Experimentally, Nb2O5 (α) has an electron mass of 4 m_e (oxygen-deficient, n-type, Seebeck effect). With DFT-LDA, we obtain for R-Nb2O5 in C2/m (-0.75% biaxial strain in the (100) plane) a CBM effective mass of 0.60 m₀.

With SCAN, we obtain for Au3NbSe3Te in R3m a CBM effective mass of 0.21 m₀.

With rSCAN, we obtain for a sheet of BiOI a CBM effective mass of 0.19 m₀.

With DFT (PBEsol), we obtain for GdCuF6 in R-3m (remark: doubtful) a CBM effective mass of 1.01 m₀.

Calculations on ordered MgS₀.₂₅Se₀.₅Te₀.₂₅ in C222, orthorhombic (+0.8% [001] uniaxial strain) with r2SCAN meta-GGA yield a CBM effective mass of 0.24 m₀.

Calculations on CrRbSe₂O₈ in P3̄, trigonal (same cell size and shape as RbCrS₂O₈) with vdW-DF2 (remark: doubtful) yield a CBM effective mass of 3.24 m₀.

Calculations on InAl3PSb3 in R3m with DFT (PBEsol) (remark: doubtful: the gap is so narrow that the bands may be inverted) yield a CBM effective mass of 0.07 m₀.

With rSCAN, we obtain for Sr₂CN₂H₂ in P3̄m1, trigonal a CBM effective mass of 0.87 m₀.

Calculations on C₇H₁₀O₅ in P2₁, monoclinic (at 3 GPa) with HSE06+D3(BJ) yield a CBM effective mass of 3.39 m₀.

Calculations on AgKH₃ in I4/mmm, tetragonal with DFT-LDA (remark: doubtful: the gap is so narrow that the bands may be inverted) yield a CBM effective mass of 0.14 m₀.

With HSE06+D3, we obtain for CIn4Cl6O in R3m a CBM effective mass of 1.30 m₀.

With rVV10, we obtain for C₆Cl₂N₂S₄ in P2₁/c, monoclinic a CBM effective mass of 1.41 m₀.

With DFT-LDA, we obtain for CuRbCs₄Sb₂ in R3̄m, rhombohedral (+1% [11̄00] uniaxial strain) (remark: doubtful: the gap is so narrow that the bands may be inverted) a CBM effective mass of 0.16 m₀.

Calculations on monoclinic WZnO₄ ((010) biaxial strain, ε = -2%) with r2SCAN meta-GGA yield a CBM effective mass of 1.21 m₀.

With DFT-LDA, we obtain for SnCs₂Cl₅Br in I4mm, tetragonal (same cell size and shape as Cs₂GeCl₅Br) a CBM effective mass of 0.47 m₀.

Calculations on ordered Hg₀.₅Zn₀.₅O in R3̄m, rhombohedral ((101̄0) biaxial strain, ε = -1.6%) with optB88-vdW (remark: doubtful: a label or description may not fit the structure that was computed) yield a CBM effective mass of 0.39 m₀.